Calculations on Sb2S7 in P-1, triclinic with r²SCAN+D3(BJ) yield an atomic volume of 26 Å³/atom.

Calculations on TiTaS2Te2 in P3m1, trigonal with MACE-MPA-0 (machine-learned potential) (remark: doubtful: it includes the strain energy of another functional's geometry) yield an E_form of -0.8 eV/atom.

With hybrid DFT (HSE06), we obtain for Zn7Al3 in C2/m an atomic volume of 16 Å³/atom.

With MVS, we obtain for Sn4GeTe5 in I4, tetragonal (ε_biax = +3% in the (001) plane) a calculated smallest direct gap of 0.873 eV.